DFT results

DFT-PBEsol run on SrCaY2Au4Zn4 (C2/m), +2.4% biaxial strain in the (001) plane finished: E_strained − E_unstrained = 7.337 meV per atom, mean biaxial stress (tension positive) = 2.273 GPa
DFT-HSE06 run on HgZnS₂ (mercury zinc sulfide) (I4̄2d) finished: computed bandgap = 1.6 eV
DFT-PBEsol run on TlMgInI₂Br₄ (C2) finished: V/N = 35 A^3/atom
rVV10 run on V₄WCr intermetallic (P4/mmm) finished: computed bandgap = 0.0 eV
WC run on La₃AlC (lanthanum aluminum carbide) (Pm3̄m) finished: density of states within about 0.4 eV of the Fermi energy = 0.826 states/eV per atom
DFT-PBEsol run on AgCuAl₂ intermetallic (R3m) finished: elastic stiffness coefficient c33 = 226.1 GPa, elastic stiffness coefficient c44 = 40.56 GPa, ħω_p (directional average) = 7.333 eV, in-plane Drude plasma frequency = 7.462 eV, free-carrier plasma energy in the c direction = 7.068 eV, orientationally averaged ρλ figure of merit = 9.254 10⁻¹⁶ Ω m²
DFT-HSE06 run on Co2NiAl3 (C2/m), -4.5% biaxial strain in the (001) plane (remark: without LO-TO splitting) finished: highest optical phonon frequency at Γ = 461 cm-1
DFT-r2SCAN run on CaAs₂ (calcium arsenide) (C2/m) finished: V/N = 24 A^3/atom